Computed values

Compound; System; Method; Remark; ¹⁷O C_Q [MHz]
InGaZnO₄ (amorphous); "O atom (bonded to 2 In and 1 Zn; 2.95 Å from the defect) at an O vacancy holding one H (charge +1; as H on metal; the missing O was bonded to 1 In, 1 Ga and 2 Zn; nearest metals Ga at 2.0 Å, Zn at 2.2 Å, Zn at 2.4 Å, In at 3.0 Å and Ga at 3.1 Å)"; HSE06 on r²SCAN geometries; "such values missed their lab check; a learned potential made the glass"; 5.53